Calculated properties

Within DFT-PBEsol, GdKS2 (R-3m) is found to have a highest spin moment of any atom of 6.776 μB. A neutral Zr vacancy (V_Zr) in GaFeZr4 (P4/mcc) (relative to the pure elements, supercell of 24 atoms) was studied in DFT-PBEsol, where its ΔEf equals 2.93 eV. Sn4Au2PdCo(010) surface (C2/m) (10.3 Å thick layer) was studied in DFT (r2SCAN), where its average nearest-neighbour interatomic distance equals 2.617 Å, its z_max − z_min of the slab's atomic positions equals 8.372 Å and its minimum atomic pair distance r_min equals 2.509 Å. Within rev-vdW-DF2, Sc substituting for Al in ZnAl2O4 spinel (Fd-3m) (1 in 16) (remark: doubtful: it includes the strain energy of another functional's geometry) is found to have an energy of substitution of -0.52 eV. Fe substituting for Pt in Pt2B (P63/mmc) (1 in 16) was studied in DFT (r2SCAN), where its D(E) averaged from about 0.4 eV below to about 0.4 eV above EF equals 0.471 states/eV per atom, its spin polarization around the Fermi energy equals -8.89 %, its cell spin magnetic moment equals 3.22 μB and its highest spin moment of any atom equals 3.004 μB. Within DFT (r2SCAN), RuNb2(10-10) surface (P-3m1) (11.7 Å thick layer) is found to have a D(E) averaged from about 0.2 eV below to about 0.2 eV above EF of 0.814 states/eV per atom. Zr substituting for Ca in Ca2Zn3InGa4 (C222) (1 in 6) was studied in DFT (r2SCAN), where its a-axis length equals 5.874 Å, its unit-cell edge length b equals 5.871 Å, its unit-cell edge length c equals 11.19 Å, its ⟨d⟩ from the doped site to its 16 NNs equals 3.299 Å and its ΔV/V (per-atom volumes) equals -2.442 %. Within DFT (r2SCAN), Fe at the Ni position (Fe_Ni) in Zn2NiSc3 (C2/m) (site fraction 1/4) is found to have an energy of substitution of 1.22 eV. Within DFT (r2SCAN), VTiZr2N4 (R3m) is found to have a D(E) averaged from about 0.2 eV below to about 0.2 eV above EF of 0.470 states/eV per atom. Te at the Se position (Te_Se) (site 2 of 3) in a sheet of ordered MoS0.5Se1.5 (site fraction 1/18) was studied in r2SCAN+D3(BJ) (remark: doubtful), where its electron affinity (EA) equals 4.27 eV. GaIn3ScN5(100) surface (Imm2) (5.2 Å thick layer) was studied in DFT (r2SCAN), where its average nearest-neighbour interatomic distance equals 2.037 Å, its z_max − z_min of the slab's atomic positions equals 3.622 Å and its minimum atomic pair distance r_min equals 1.914 Å. Zn2Pd6B(111) surface (Fm-3m) (4.6 Å thick layer) was studied in hybrid DFT (HSE06) (remark: doubtful), where its vacuum work function equals 4.96 eV. Within DFT (LDA), ordered ScIn0.8Ga0.2(110) surface (P4/mmm) (9.0 Å thick layer) is found to have a vacuum work function of 3.55 eV. In2NiCa(001) surface (Cmcm) (3.8 Å thick layer) was studied in DFT-PBEsol, where its D(E) averaged from about 0.2 eV below to about 0.2 eV above EF equals 1.127 states/eV per atom. Within PET-OMAD-S (machine-learned potential), GaNa2KH6 (Fm-3m) (remark: doubtful: the cell and its end members may not have kept one structure) is found to have a formation energy referenced to the Fm-3m phases of K3GaH6 and Na3GaH6 of 103.1 meV atom⁻¹. A neutral Ag interstitial in Ag5Cu2 (C2/m) (35-atom cell, Cu-rich) was studied in DFT-PBEsol (remark: doubtful: a label or description may not fit the structure that was computed), where its ΔEf equals 2.72 eV.